1. [Ga(NO3)2(H2O)4]⁺(aq), octahedral, singlet, ligand bound by 2 O; ligand, in any protonation state: nitrate: ωB97M-V/SMD//B3LYP-D4 with no outer waters WBI between Ga and the ligand's donor O 0.43, lowest Ga–O(H2O) WBI 0.39, max Wiberg BO for Ga–aqua bonds 0.41